DFT results

Crystal & Space group & System & Method & Result \\
\hline
LaHfP2 & R-3m & neutral Hf-on-La antisite, 28-atom cell & MS-PBEl & average DOS within approximately ±0.4 eV of the Fermi level 0.369 states/eV per atom \\
Rh2PtIn & I4/mmm & Ag substituting for In, 1 in 8 & hybrid DFT (HSE06) & average DOS within approximately ±0.4 eV of the Fermi level 0.755 states/eV per atom \\
monoclinic LaRhSi$_{2}$ & P2$_{1}$/m, No. 11 & neutral V$_{\mathrm{La}}$ center, 32-atom cell & rev-vdW-DF2 & average DOS within approximately ±0.4 eV of the Fermi level 0.491 states/eV per atom \\
Ti4Ir3 & P-1 & - & DFT-PBEsol & average DOS within approximately ±0.4 eV of the Fermi level 0.809 states/eV per atom \\
tetragonal Mg$_{4}$Pd$_{2}$Sr & P4$_{2}$/mnm, No. 136 & Au$_{\mathrm{Pd}}$ center, 1 in 8 & optPBE-vdW & average DOS within approximately ±0.4 eV of the Fermi level 0.430 states/eV per atom \\
trigonal Al$_{2}$C$_{4}$Ti$_{3}$W$_{3}$ & P3m1, No. 156 & Mo$_{\mathrm{Ti}}$ center (site 3 of 3), 16.7% Mo & r²SCAN+SOC & average DOS within approximately ±0.4 eV of the Fermi level 0.474 states/eV per atom \\
tetragonal CrGaPd$_{6}$ & P4/mmm, No. 123 & Pt$_{\mathrm{Pd}}$ center (next to 4 Cr and 8 Pd), 1 in 24 & DFT (r2SCAN) & average DOS within approximately ±0.4 eV of the Fermi level 0.932 states/eV per atom; DOS spin polarization near E$_{F}$ 33.31 %; net spin magnetisation per cell 11.41 Bohr magnetons; largest single-site spin moment (m$_{max}$) 3.315 Bohr magnetons \\
La2PdZnAs2O2 & P-4m2 & neutral Pd-on-As antisite, 32-atom cell & r²SCAN+SOC & average DOS within approximately ±0.4 eV of the Fermi level 0.357 states/eV per atom \\
tetragonal AgBaGe$_{2}$Mg & I$\bar{4}$m2, No. 119 & Si$_{\mathrm{Ge}}$ center, 1 in 10 & DFT-PBEsol & average DOS within approximately ±0.4 eV of the Fermi level 0.282 states/eV per atom \\
tetragonal Ag$_{2}$GaSe$_{4}$Sn & I$\bar{4}$, No. 82 & Li$_{\mathrm{Ag}}$ center (site 1 of 2), 1 in 10 & hybrid DFT (HSE06) & average DOS within approximately ±0.4 eV of the Fermi level 0.248 states/eV per atom \\
orthorhombic Ga$_{3}$PtZr$_{4}$ & Pmm2, No. 25 & Au$_{\mathrm{Pt}}$ center, 1 in 4 & DFT-PBEsol & average DOS within approximately ±0.4 eV of the Fermi level 0.735 states/eV per atom \\
CuF3 & Im-3 & - & TM & average DOS within approximately ±0.4 eV of the Fermi level 0.384 states/eV per atom \\